First-principles data

1. Al_4/SiO2(101) (α-cristobalite, 2.4 OSiMe3 nm⁻², 2.4 OH nm⁻²), lowest form found, unreacted with the surface: r2SCAN+rVV10 (remark: this method missed its lab check; may include a change of the surface itself; an atom lies within the surface; includes the cost of raising sunken adatoms to the surface; rests on an intact structure that is metastable against reacting with the surface) E_b = [n E_adatom/slab − E_cluster/slab − (n − 1) E_slab]/n 1.06 eV, energy cost of splitting off one atom as an isolated adatom 1.82 eV
2. Ta 2-mer on clean Ge(100) reconstructed p(2×2) with buckled dimers, lowest form found, including any reaction with the surface: rev-vdW-DF2 (remark: the same calculation in r2SCAN+rVV10 missed its lab check; may include a change of the surface itself; an atom lies within the surface; the lowest form lies wholly beneath the top layer; it reacts with the surface, and a lower structure may well be missing) E_b = [n E_adatom/slab − E_cluster/slab − (n − 1) E_slab]/n -0.15 eV
3. Co 6-mer on Si(111) with a complete CH3 termination of one CH3 on every top Si atom, lowest form found, unreacted with the surface: GGA-PBEsol (remark: the same calculation in r2SCAN+rVV10 missed its lab check; may include a change of the surface itself; an atom lies within the surface; the lowest form lies wholly beneath the top layer; a larger cell may hold a lower, longer shape) E_b = [n E_adatom/slab − E_cluster/slab − (n − 1) E_slab]/n 1.05 eV, energy cost of splitting off one atom as an isolated adatom 2.20 eV, excess energy per atom relative to the bulk metal 0.13 eV, mean adsorption energy per atom relative to free atoms (positive = exothermic) 5.69 eV, E_frag (4 + 2 atoms, fragments adsorbed) 3.09 eV, E_frag (3 + 3 atoms, fragments adsorbed) 3.44 eV
4. Al_2/TaC(100) (clean surface), lowest form found, unreacted with the surface: r2SCAN+rVV10 (remark: this method missed its lab check) E_b = [n E_adatom/slab − E_cluster/slab − (n − 1) E_slab]/n 0.26 eV, energy cost of splitting off one atom as an isolated adatom 0.53 eV, excess energy per atom relative to the bulk metal 0.12 eV, mean adsorption energy per atom relative to free atoms (positive = exothermic) 3.62 eV
5. Zn_3 supported on single-layer h-BN, lowest form found, unreacted with the surface: r2SCAN+rVV10 (remark: this method missed its lab check) E_b = [n E_adatom/slab − E_cluster/slab − (n − 1) E_slab]/n 0.17 eV, energy cost of splitting off one atom as an isolated adatom 0.42 eV, excess energy per atom relative to the bulk metal 1.37 eV, mean adsorption energy per atom relative to free atoms (positive = exothermic) 0.32 eV
6. Mo_4/graphene, lowest form found, unreacted with the surface: GGA-PBEsol (remark: the same calculation in r2SCAN+rVV10 missed its lab check) E_b = [n E_adatom/slab − E_cluster/slab − (n − 1) E_slab]/n 2.94 eV
7. a 3-atom Sb cluster on 4H-SiC(0001), with one H on each top Si atom, lowest form found, unreacted with the surface: rev-vdW-DF2 (remark: the same calculation in r2SCAN+rVV10 missed its lab check; rests on an intact structure that is metastable against reacting with the surface) E_b = [n E_adatom/slab − E_cluster/slab − (n − 1) E_slab]/n 1.86 eV, energy cost of splitting off one atom as an isolated adatom 2.35 eV
8. a 3-atom Ru cluster on bare C54-TiSi2(001), lowest form found, including any reaction with the surface: GGA-PBEsol (remark: the same calculation in r2SCAN+rVV10 missed its lab check; may include a change of the surface itself; it reacts with the surface, and a lower structure may well be missing; the thin slab distorts; the surface is metastable, as it has a lower form) E_b = [n E_adatom/slab − E_cluster/slab − (n − 1) E_slab]/n 0.45 eV, excess energy per atom relative to the bulk metal -1.11 eV, mean adsorption energy per atom relative to free atoms (positive = exothermic) 8.88 eV
9. Mg_4 cluster on the clean m-HfO2(-111) surface, lowest form found, unreacted with the surface: HSE06+D3(BJ)//r2SCAN+rVV10 (remark: the same calculation in r2SCAN+rVV10 missed its lab check; rests on an intact structure that is metastable against reacting with the surface; the flat form isn't level) E_b = [n E_adatom/slab − E_cluster/slab − (n − 1) E_slab]/n 0.23 eV